According to hybrid DFT (HSE06), CaNb₂O₆ (010) [C2/m] (thickness t = 7.6 Å) has a mean distance to the nearest neighbour of 1.884 Å, a distance between the film's outermost nuclei of 6.150 Å and a shortest distance between two atoms of 1.753 Å.